DFT results

Crystal; Case; Functional; Remark; Gain in integrated IR intensity per cell, taken as that of one line of matching height [km/mol]
clean (111) surface of iridium; "gain peak (mostly the rock of CH3 bonded to N; the lower in wavenumber of 2 such) in the infrared difference spectrum (after less before, reacting groups only, field normal to the surface, 20 cm-1 line width) of the step Ti(NMe2)4 → Ti(NMe2)3* + NMe2*, 1.0 nm² supercell"; r2SCAN+rVV10; "not checked against measurements; the product may have lower forms"; 1.2
α-cristobalite SiO₂(101) with a single-silanol density of 4.9 nm⁻²; gain peak (mostly the bend of OH bonded to Si and Zr) in the infrared difference spectrum (after less before, reacting groups only, field normal to the surface, 20 cm-1 line width) of the step O-SiMe3* + ZrCl4 → O-ZrCl3* + SiMe3Cl (earlier: SiMe3(NMe2) binds at O-H and loses NMe2 as HNMe2), 1.6 nm² supercell; r2SCAN+rVV10; "not checked against measurements; the product may have lower forms"; 140
hydroxylated monoclinic HfO₂(1̄11) with terminal and bridging OH densities of 2.3 and 2.3 nm⁻² respectively; "gain peak (mostly the antisymmetric deformation of CH3 bonded to C; the lower in wavenumber of 2 such) in the infrared difference spectrum (after less before, reacting groups only, field normal to the surface, 20 cm-1 line width) of the step O-H* + GaEt3 → O-GaEt2* + C2H6, 1.3 nm² supercell"; r2SCAN+rVV10; "not checked against measurements; the product may have lower forms"; 3.0
otherwise H-covered Ge(110); gain peak (mostly the Si-H stretch of SiH2 bonded to C and Ge) in the infrared difference spectrum (after less before, reacting groups only, field normal to the surface, 20 cm-1 line width) of the step SiH3CH3(g) → SiH2CH3* + H* (at two bonded surface atoms (bare Ge and bare Ge)), 1.4 nm² cell; r2SCAN+rVV10; "not checked against measurements; the product may have lower forms"; 3.9
AlN(101̄0) fully covered with Al–OH and N–H groups (one adsorbate per top-layer Al or N); gain peak (mostly the bend of OH bonded to Al and Hf) in the infrared difference spectrum (after less before, reacting groups only, field normal to the surface, 20 cm-1 line width) of the step O-H* + Hf(NMe2)4 → O-Hf(NMe2)3* + HNMe2, 0.9 nm² supercell; r2SCAN+rVV10; "not checked against measurements; noisy force constants; the product may have lower forms"; 44